an unsupported (100) nanosheet comprising 6 cationic layers of antipolar Pbca-HfO₂ (1 adsorbed HF per face per 26 Å² surface unit cell, indices based on a 10.0 × 5.2 × 5.0 Å unit cell) was studied in r²SCAN+rVV10 (remark: not checked against measurements), where its effective coordination number in cation layer 1 (counted from the surface, mean of both faces) equals 5.9, its effective coordination number in cation layer 2 (counted from the surface, mean of both faces) equals 6.8 and its effective coordination number in cation layer 3 (counted from the surface, mean of both faces) equals 6.9. an unsupported (1̄11) nanosheet comprising 5 cationic layers of m-ZrO₂ (P21/c) (uncapped, lattice free to relax in plane, pre-relaxation areas) was studied in r²SCAN+rVV10 (remark: not checked against measurements), where its effective coordination number in cation layer 1 (counted from the surface, mean of both faces) equals 5.8, its effective coordination number in cation layer 2 (counted from the surface, mean of both faces) equals 6.8 and its effective coordination number in cation layer 3 (counted from the surface, mean of both faces) equals 6.8.